DFT results

We ran LAK on r²SCAN geometries on an In atom (bonded to 5 O; 3.46 Å from the defect) at interstitial H (charge -1; as a hydroxyl; nearest metals In at 2.7 Å, In at 2.8 Å, Ga at 3.2 Å, In at 3.5 Å and Zn at 3.5 Å) in melt-quenched amorphous InGaZnO₄ (quench rate 270 K/ps) (remark: such values missed their lab check, which had only other elements; a learned potential made the glass; it may ionize in a larger cell; metals trap two of the electrons, and in HSE06 such forms are almost never as stable as charge +1) and found that its ¹¹⁵In nuclear quadrupole coupling constant (C_Q) is 230 MHz.